First-principles data

FeNiGe (P-62m) was studied in AM05, where its near-Fermi-level density of states (DOS, window half-width ≈ 0.4 eV) equals 0.916 states/eV per atom, its spin polarization near the Fermi level equals -66.99 % and its maximum local spin moment equals 2.236 μ_B.

The (10-10) surface of Sr3RhIn3Sn2 (P-62m) (20.0 Å film) was studied in HISS (remark: doubtful), where its near-Fermi-level density of states (DOS, window half-width ≈ 0.2 eV) equals 0.527 states/eV per atom.

Within DFT-HSE06, a W dopant on an In site in TiAl3-type Pd3In (I4/mmm, No. 139) (1 in 8) is found to have an energy of substitution of 2.55 eV.

Within DFT-PBEsol, RbMnVBr6 (P312, No. 149) is found to have a volume of 32.8 Å³ per atom.

TlIO4(001) (I4_1/a, No. 88) (12.6 Å film) was studied in HISS, where its calculated direct gap E_g,dir equals 4.479 eV.

Within DFT-r2SCAN, LiTiSi2O6(001) (C2/c, No. 15) (9.9 Å film) is found to have an ionization potential (IP) of 5.84 eV.

Within DFT-HSE06, the (010) surface of NiV2S4 (C2/m) (7.9 Å film) is found to have a calculated VBM–CBM gap of 0.00 eV.

Within DFT-PBEsol, RuIr2NiAl4(110) (P4mm, No. 99) (10.5 Å film) is found to have a specific surface energy of 2.23 J/m².

Within r²SCAN+D3(BJ), Sn substituting for Si in SiP (P-3m1) (1 in 18) is found to have a length of lattice vector a of 3.545 angstrom, a unit-cell edge length c of 7.651 angstrom, a mean distance between the dopant and its 4 nearest neighbours of 2.492 angstrom and a relative change in volume per atom of 1.740 %.

A neutral Ga-on-Ti antisite defect in Ti3Ir2Ga3 (P-62m, No. 189) (24-atom cell, from the pure elements) was studied in DFT-HSE06 (remark: doubtful: it includes the strain energy of another functional's geometry), where its E_form equals 1.45 eV.

Within DFT-PBEsol, CsRhSeS (R3m, No. 160) is found to have a volume of 23.0 Å³ per atom.

Within DFT-r2SCAN, Te substituting for Se (next to 1 Ga) in LaGaSe2 (Pm) (12.5% Te) is found to have a calculated largest E_g near the Fermi energy of 0.888 eV and a calculated highest occupied to lowest unoccupied eigenvalue gap of 0.888 eV.